With r2SCAN, we obtain for Al<sub>2</sub>Be<sub>7</sub>C<sub>2</sub>N<sub>4</sub> (R-3c) a compression modulus of 205 GPa.
With r2SCAN, we obtain for the (10-11) surface of Ca2Sm3Pt3 (P63/mcm) a surface energy σ of 0.85 J/m².
Calculations on the (310) surface of SnGe7 (P-43m) with r²SCAN+rVV10 yield a surface energy σ of 1.19 J/m².
Calculations on Pd<sub>2</sub>CdTe<sub>6</sub> (Pbca) with r²SCAN+rVV10 yield an enthalpy of formation of -0.27 eV/atom.
Calculations on the (100) surface of ordered Hf<sub>0.5</sub>Ti<sub>0.5</sub>O<sub>2</sub> (I4<sub>1</sub>/amd) with r2SCAN yield a surface energy σ of 0.86 J/m².
Calculations on NbTa<sub>15</sub>CuAg<sub>15</sub>O<sub>48</sub> (P1) with r2SCAN (remark: or more) yield a lowest hole effective mass in any crystal direction of 50.00 m0 and a hole effective mass in the heaviest direction of 50 m0.
With r²SCAN+rVV10, we obtain for NiBi<sub>6</sub>CsGe<sub>4</sub>Te<sub>18</sub> (P-3m1) a magnetic moment per atom of 0.00 Bohr magnetons per atom.
Calculations on AcI<sub>3</sub> (P6<sub>3</sub>/mmc) with a fit to the RPA's screening (on r²SCAN's bands) yield an inverse screening length of 1.12 Å⁻¹.
Calculations on ordered Zr<sub>0.5</sub>Ti<sub>0.5</sub>C (R-3m) with r2SCAN yield an enthalpy of formation of -0.93 eV/atom.
Calculations on PtRu<sub>7</sub>B<sub>16</sub> (Imm2) with r2SCAN yield a V/N of 9.1 A^3/atom.
Calculations on MnLi<sub>31</sub>O<sub>8</sub>SeCl<sub>15</sub> (Pm) with HSE06 yield a theoretical VBM–CBM gap of 4.19 eV.
With r2SCAN, we obtain for Cu<sub>2</sub>NiLa<sub>2</sub> (C2/m) a magnetic moment per atom of 0.00 Bohr magnetons per atom.
With r²SCAN+rVV10, we obtain for In<sub>3</sub>Se<sub>4</sub> (P-3m1) an enthalpy of formation of -0.66 eV/atom.
With HSE06, we obtain for GaBe<sub>2</sub>PN<sub>4</sub> (Pmn2<sub>1</sub>) a theoretical VBM–CBM gap of 6.19 eV.
With r2SCAN, we obtain for Cu<sub>3</sub>Ir (Pmmn) a shear modulus μ of 71 GPa and an elastic modulus (E) of 189 GPa.
Calculations on MgZnO2 (Pna21) with DD-RSH-CAM with spin-orbit coupling yield a theoretical DD-RSH-CAM minimum direct gap minus fundamental gap of 0.00 eV.